{"formula": "4H-SiC", "sg": "P63mc", "case": "Pt on Si's site, 4H polytype, charge 0, spin 1, on the hexagonal site of Si, about Cs symmetry, nucleus: C with 3 Si at 1.85 to 1.90 Å and 1 Pt at 2.03 Å, 2.03 Å from the atom with the most spin, mean of 2 alike", "xc": "DD-PBE0 on HSE06 geometries", "remark": "the ground state is unsure", "isotropic HFCC for ¹³C [MHz]": 2.84, "¹³C anisotropic hyperfine parameter b (A∥ = a + 2b) [MHz]": 4.58, "Voronoi spin population of the atom [electrons]": 0.136}
{"formula": "diamond (carbon)", "case": "S_C, charge +1, spin 1/2, about C3v symmetry, nucleus: C with 4 C at 1.53 to 1.55 Å, 3.9 Å from the atom with the most spin, mean of 6 alike", "xc": "PBEsol on HSE06 geometries", "isotropic HFCC for ¹³C [MHz]": 7.71, "¹³C anisotropic hyperfine parameter b (A∥ = a + 2b) [MHz]": 0.51, "Voronoi spin population of the atom [electrons]": 0.005}